Simulation summary

Within r²SCAN, In2ScYN4 (C2/m) (biaxially strained by -2.4% in the (001) plane) is found to have an energy relative to the unstrained cell of 16.74 meV/atom and a mean in-plane stress, positive in tension of -9.246 GPa.
Within r2SCANh, Cu2AgPS4 (Pmn21) (+0.8% uniaxial strain parallel to [010]) is found to have a theoretical smallest direct gap of 2.394 eV.
Within HSE, AlGa5P4Sb2 (Pmm2) (biaxially strained by +1.5% in the (001) plane) is found to have a lowest optical phonon at the zone centre (negative if imaginary) of 56.35 cm⁻¹.
Within GGA-PBEsol, PbZnP2 (I-42d) (at the lattice parameters of ZnSnP2) (remark: doubtful: the gap is so narrow that the bands may be crossed or inverted) is found to have a theoretical band gap of 0.02 eV.